LaYBi2 (R-3m), +0.5% biaxial strain in the (10-10) plane / r²SCAN+SOC / average volume per atom 34 Å3/atom
HfIrRh2 (No. 123) / DFT (LDA) (remark: doubtful: the average over energy may be far from the value at the Fermi level itself, and can even change the other way) / density of electronic states g(E) within roughly 0.2 eV on either side of the Fermi level 0.874 states/eV per atom